First-principles data

* protactinium nickel phosphide Pa2Ni9P (space group Pmmm, No. 47): r2SCAN meta-GGA ρ 10.86 g/cm^3, formation energy with respect to competing phases -6 meV per atom, atomization energy per atom 5.33 eV/atom, density of states at the Fermi level 0.59 per eV per atom
* Nb4C3Sb2 (space group P-3m1): r2SCAN+rVV10 heat of formation -0.5 eV/atom
* Ti-Rh-Ga compound TiRh3Ga2 (space group P-3m1, No. 164): r2SCAN meta-GGA ρ 9.90 g/cm^3, formation energy with respect to competing phases 31 meV per atom, atomization energy per atom 5.29 eV/atom, density of states at the Fermi level 0.65 per eV per atom
* Hf2GeSb (space group Cmcm, No. 63): r2SCAN meta-GGA modulus of elasticity in shear 53 GPa, Young's modulus of elasticity 136 GPa
* iron cobalt arsenide Fe4CoAs4 (space group Cm, No. 8): r2SCAN meta-GGA heat of formation -0.1 eV/atom
* Na2Sn3GeAs4 (space group R3m, No. 160): r2SCAN+rVV10 volume 25 A^3/atom
* PtZr4C2Cl3 (space group C2/m, No. 12): r2SCAN meta-GGA ρ 6.31 g/cm^3, atomization energy per atom 6.15 eV/atom, density of states at the Fermi level 0.253 per eV per atom
* InPO4 (space group I41/amd, No. 141): r2SCAN+rVV10 net spin moment 0.0 μ_B/atom
* bismuth indium fluoride BiInF8 (space group C2/m, No. 12): HSE06+D3 computed smallest direct gap 5.07 eV, computed electronic band gap Eg with SOC included 5.09 eV, ρ 4.39 g/cm^3, formation energy with respect to competing phases 14 meV per atom
* Ru-Zn-Sn compound Ru2ZnSn (space group P63/mmc, No. 194): r2SCAN+rVV10 computed band gap Eg 0.0 eV
* iron nickel boride FeNi2B (space group Pnma, No. 62): r2SCAN meta-GGA modulus of elasticity in shear 80 GPa, Young's modulus of elasticity 214 GPa
* CdSiP2 (space group Pna21): NEVPT2 Co(II) ⁴T1(F) d–d band energy 0.9 eV, Co²⁺ ⁴T_1(P) band position 2.37 eV
* Nb-Au compound Nb2Au (space group P4/nmm, No. 129): rev-vdW-DF2 ρ 11.96 g/cm^3, formation energy with respect to competing phases 32 meV per atom, density of states at the Fermi level 0.86 per eV per atom
* Ga15ReN16 (space group I-43m): r2SCANh heat of formation -0.5 eV/atom
* lutetium bismuth oxide LuBiO2 (space group R-3m, No. 166): DFT (PBEsol) ρ 10.00 g/cm^3, formation energy with respect to competing phases 93 meV per atom, density of states at the Fermi level 0.13 per eV per atom
* Tl2GeO3 (space group Cmc21, No. 36): HSE06 hybrid DFT computed band gap Eg 3.3 eV